First-principles data

optB88-vdW predicts that CdIn4O8Zn in F-43m (remark: doubtful) has a mh* (harmonic average over directions) of 3.528 m_0.
r2SCAN predicts that As5In8P3 in P2 has a mh* (harmonic average over directions) of 0.079 m_0.
PBEsol predicts that GaAl2N3 in Cm (on the lattice of InAl2N3) has a mh* (harmonic average over directions) of 0.503 m_0.
GLLB-SC predicts that ClHg2I in I4mm has a mh* (harmonic average over directions) of 0.882 m_0.
PBE+SOC predicts that In2GaP3 in Imm2 (+1.5% uniaxial strain along [100], other dimensions held) has a mh* (harmonic average over directions) of 0.180 m_0.
r2SCAN gives LuTaO4 in Pmn21 (remark: doubtful) a mh* (harmonic average over directions) of 2.913 m_0.
PBE gives Ce2HfO6 in Immm a mh* (harmonic average over directions) of 1.575 m_0.
r2SCAN predicts that tetragonal O3SnSr in I4/mcm (+3% biaxial strain in the (100) plane, other dimensions held) (remark: doubtful) has a mh* (harmonic average over directions) of 1.597 m_0.
LDA predicts that In2GaAl2N5 in Cm (remark: doubtful) has a mh* (harmonic average over directions) of 0.428 m_0.
PBEsol+D3 predicts that In4SSe3 in P3m1 (remark: doubtful: the gap is so narrow that the bands may be inverted) has a mh* (harmonic average over directions) of 0.105 m_0.
PBEsol predicts that ScGaAl2O6 in Cm (remark: doubtful) has a mh* (harmonic average over directions) of 3.581 m_0.
r2SCAN predicts that karrooite (MgO5Ti2) in Cmcm (+1% biaxial strain in the (100) plane) (remark: doubtful) has a mh* (harmonic average over directions) of 1.121 m_0.
r2SCAN gives HfZr2TiO8 in P-4m2 (remark: doubtful) a mh* (harmonic average over directions) of 1.599 m_0.
PBE gives Zn4SeTe3 in P3m1 a mh* (harmonic average over directions) of 0.230 m_0.
GLLB-SC gives S4Se4SiSn3 in P-3m1 a mh* (harmonic average over directions) of 0.549 m_0.
PBEsol predicts that GeN2OSi in Cc (+3% biaxial strain in the (010) plane, other dimensions held) has a mh* (harmonic average over directions) of 2.886 m_0 and a mean in-plane stress (negative in compression) of 8.534 GPa.
LDA predicts that AlGa5N6 in P31m (+2% uniaxial strain along [11-20]) has a mh* (harmonic average over directions) of 0.479 m_0.
r2SCAN predicts that In2O6PbZr in R32 has a mh* (harmonic average over directions) of 2.045 m_0.
PBE gives Mg5ZnO6 in C2/m (+1% biaxial strain in the (001) plane) a mh* (harmonic average over directions) of 1.691 m_0, a ΔE vs. the undeformed cell of 1.922 meV/atom and a mean in-plane stress (negative in compression) of 3.420 GPa.
GFN1-xTB (tight binding) predicts that B7GaN8 in Imm2 (at 0.5 GPa) has a mh* (harmonic average over directions) of 1.809 m_0.
PBEsol predicts that As4BGaIn2 in I-4 has a mh* (harmonic average over directions) of 0.082 m_0.
PBE gives Si11Sn in Cm a mh* (harmonic average over directions) of 0.213 m_0.
mBJ predicts that SSe3Sn2 in P3m1 (-0.75% biaxial strain in the (0001) plane) (remark: doubtful) has a mh* (harmonic average over directions) of 0.647 m_0.
r2SCAN predicts that InO6Sr2V in Fm-3m (+1.5% shear strain between [110] and [001]) has a mh* (harmonic average over directions) of 1.219 m_0, a ΔE vs. the undeformed cell of 0.666 meV/atom and a shear stress component of 1.130 GPa.